Q: What does WC give for a neutral Ge monovacancy (next to 3 Au and 1 Ge) in monoclinic Ba4Au5Ge3 [No. 8] (36-atom supercell)?
A: The near-Fermi-level density of states (DOS, window half-width ≈ 0.4 eV) is 0.404 states/eV per atom.

Q: What does HSE06 hybrid DFT give for Pb substituting for Sb in Zr6PtSb2 [P31m] (1 in 12)?
A: The near-Fermi-level density of states (DOS, window half-width ≈ 0.4 eV) is 0.508 states/eV per atom.

Q: What does rVV10 give for a Sb dopant on a Sn site (next to 5 Se and 1 Te) in monoclinic ordered SnSe1.5Te0.5 [No. 6] (1 in every 8 substituted) (remark: doubtful: it relaxed to a cell whose proportions differ from the given one's by over 8%)?
A: The near-Fermi-level density of states (DOS, window half-width ≈ 0.4 eV) is 0.459 states/eV per atom.

Q: What does DFT-LDA give for cubic NiZnAs [No. 216]?
A: The near-Fermi-level density of states (DOS, window half-width ≈ 0.4 eV) is 0.411 states/eV per atom.